Calculated properties

Q: What does PBE give for goethite (HFeO2) in Pnma (+1.5% [100] uniaxial strain, lateral dimensions fixed)?
A: The calculated VBM–CBM gap is 0.48 eV.

Task: estimate the PBEsol result for monoclinic In5GaAl2N8 (indium gallium aluminum nitride) in Cm (biaxially strained by -3.6% in the (001) plane).
Answer: atomic volume 13.0 Å³/atom